Crystal	Space group	Method	Formation energy [eV/atom]
tetragonal V₆MoMn	No. 123	r²SCAN	-0.1
orthorhombic La₃Pd₂Zn₂Ge₄	No. 71	r²SCAN	-0.9
Ag2GeF6	P21/c	r²SCAN	-2.0
orthorhombic La₃Pd₂Pt	No. 65	r²SCAN	-0.9
NaTlS2O7	P-1	r²SCAN	-1.6
Rb3LiCe2O6	C2/m	r²SCAN	-2.6
rhombohedral RhTe₆Br₃	No. 167	r2SCAN+rVV10	-0.4
La6Mg5Ag	Cmmm	r²SCAN	-0.1